Simulation summary

When the (100) surface of TiW2Mn (P4/nmm) (4.3 Å film) is calculated with PBEsol+DMFT, the long-time d-shell moment in the paramagnet (maximum over sites) is 2.379 μB and the maximum short-time (τ = 0) d-shell moment is 2.962 μB.
When monoclinic ordered LaTa$_{0.5}$Nb$_{0.5}$O$_{4}$ (No. 5) is calculated with optB88-vdW, the ΔE$_{f}$ is -3.63 eV per atom.
When tetragonal Y$_{2}$ScIn$_{2}$ (100) (No. 127) (7.8 Å film) is calculated with DFT-PBEsol, the electronic DOS in a window of about ±0.2 eV centered on the Fermi energy is 1.514 states/eV per atom.
When orthorhombic potassium metatitanate (K$_{2}$TiO$_{3}$) (No. 63) is calculated with DFT-HSE06, the calculated largest gap near E$_{F}$ is 5.278 eV and the calculated HOMO-LUMO energy gap ΔE$_{HL}$ is 5.278 eV.
We ran r²SCAN+rVV10 on trigonal Hg$_{3}$Zn$_{5}$FeSe$_{9}$ (No. 157) (middle pair) (remark: doubtful: the moment doesn't fit the electron count, so bands are partly filled on this k-mesh) and found that its calculated largest gap near E$_{F}$ is 0.263 eV and its calculated HOMO-LUMO energy gap ΔE$_{HL}$ is 0.000 eV.
We ran DFT-HSE06 on the (010) surface of RbHgF2Br (P21/m) (4.8 Å film) and found that its calculated electronic band gap is 4.06 eV.
When tetragonal In$_{2}$Ga$_{2}$BAs$_{5}$ (100) (No. 119) (4.0 Å film) is calculated with DFT-r2SCAN, the ionization energy is 4.89 eV.
When Zn$_{Ge}$ (next to 3 Hf and 6 Rh) in trigonal HfRhGe (No. 157) (1 in 9) is calculated with r²SCAN+SOC, the electronic DOS in a window of about ±0.4 eV centered on the Fermi energy is 0.529 states/eV per atom.
We ran rMS-RPBEl on neutral Mn$_{Sb}$ in cubic CrMnRuSb (No. 216) (32-atom cell, from the pure elements) (remark: doubtful: it includes the strain energy of another functional's geometry) and found that its defect formation enthalpy ΔH$_{f}$ is 0.79 eV.
We ran DFT-PBEsol on orthorhombic Fe$_{5}$As (010) (No. 65) (11.8 Å film) and found that its avg. NN distance r$_{NN}$ is 2.426 Å, its film thickness (nucleus to nucleus) is 10.04 Å and its shortest interatomic distance d$_{min}$ is 2.411 Å.
We ran SOGGA on tetragonal Sc$_{2}$Pd$_{12}$BiSb (No. 139) and found that its ΔE$_{f}$ is -0.61 eV per atom.
When neutral Cu$_{Y}$ (18-fold site) in orthorhombic Y$_{2}$Pt$_{5}$Cu$_{5}$ (No. 47) (24-atom cell) is calculated with r²SCAN+SOC, the electronic DOS in a window of about ±0.4 eV centered on the Fermi energy is 0.454 states/eV per atom.
When orthorhombic Cs$_{2}$CuNbS$_{4}$ (No. 70) is calculated with DFT-r2SCAN, the harmonic mean of the directional hole effective masses is 2.459 m0.
We ran DFT-r2SCAN on W7Ni6 (R-3m) and found that its ΔE$_{f}$ is 0.03 eV per atom.
We ran DFT (LDA) on a (110) film of HgZnS2 (about 8 Å thick (on the ordered crystal's own axes), with Te for the outermost S) and found that its calculated smallest direct gap is 1.417 eV.
We ran HSEsol on monoclinic ordered Ga$_{0.5}$Al$_{0.25}$In$_{0.25}$P$_{0.75}$As$_{0.25}$ (No. 8) and found that its calculated electronic band gap is 1.85 eV.
When In$_{Sc}$ (6-fold site) in rhombohedral Sc$_{8}$C$_{3}$NS$_{3}$ (No. 166) (1 in 16) is calculated with DFT-PBEsol, the substitutional energy is 3.98 eV.
We ran DFT-HSE06 on trigonal CsNaHgF$_{6}$ (11$\bar{2}$0) (No. 149) (11.8 Å film) (remark: doubtful: the cells may differ in a second way, such as a distortion that only some of them made, so their differences needn't come from the stated change) and found that its calculated electronic band gap is 0.30 eV.
We ran PBEsol+SOC on Cu3Au-type TiIr$_{3}$ and found that its electronic DOS in a window of about ±0.4 eV centered on the Fermi energy is 0.702 states/eV per atom.
When trigonal BaIrAlO$_{6}$ (11$\bar{2}$0) (No. 149) (10.1 Å film) is calculated with DFT-HSE06, the calculated smallest direct gap is 1.108 eV.
When tetragonal Rh$_{2}$NiAl$_{3}$ (110) (No. 123) (4.2 Å film) is calculated with DFT-PBEsol, the surface formation energy is 2.06 J/m².
We ran DFT-PBEsol on tetragonal MgIn$_{4}$Ga$_{4}$ (No. 139) (remark: without LO-TO splitting) and found that its top zone-centre optical mode is 168 cm^-1.
When neutral Fe$_{Ir}$ in rhombohedral Fe$_{3}$IrSi$_{4}$ (No. 146) (32-atom cell, from the pure elements) is calculated with DFT-r2SCAN (remark: doubtful: it includes the strain energy of another functional's geometry), the defect formation enthalpy ΔH$_{f}$ is 0.59 eV.
We ran DFT-r2SCAN on the (11-20) surface of Y2SnN (R-3m) (7.0 Å film) and found that its electron work function is 3.16 eV.
We ran r²SCAN+rVV10 on the (110) surface of WFePt2 (P4/mmm) (3.8 Å film) (remark: doubtful) and found that its spin polarization near the Fermi level is -23.52 %.
When neutral Cd$_{i}$ in triclinic Cd$_{5}$HgS$_{4}$Te$_{2}$ (No. 1) (24-atom cell, from the pure elements) is calculated with DFT-PBEsol, the defect formation enthalpy ΔH$_{f}$ is 0.98 eV.
When tetragonal RbO$_{4}$I (001) (No. 88) (12.9 Å film) is calculated with SCAN, the electron affinity (EA) is 4.73 eV.
When tetragonal Ir$_{3}$Co$_{4}$ (No. 139) is calculated with PET-OMat-S (machine-learned potential), the lowest optical phonon frequency at Γ (imaginary shown as negative) is 69.62 cm^-1.
We ran v2-sregTM on monoclinic Ti$_{3}$B$_{4}$ (No. 12) and found that its electronic DOS in a window of about ±0.4 eV centered on the Fermi energy is 0.390 states/eV per atom.
We ran PET-OMat-S (machine-learned potential) on Co$_{Mg}$ in hexagonal MgY$_{2}$N (No. 194) (1 in 8) and found that its substitutional energy is 1.58 eV.
We ran PET-OMAD-S (machine-learned potential) on tetragonal MgSc$_{2}$Ir (No. 123) (remark: doubtful: it relaxed to a cell whose proportions differ from the given one's by over 8%; without LO-TO splitting) and found that its top zone-centre optical mode is 250 cm^-1.
When trigonal InGa$_{2}$N$_{2}$As (No. 156) is calculated with DFT-r2SCAN, the unit-cell edge length a is 3.567 Å, the c lattice constant is 8.851 Å, the D$_{calc}$ is 6.083 g cm⁻³, the avg. NN distance r$_{NN}$ is 2.041 Å and the shortest interatomic distance d$_{min}$ is 1.928 Å.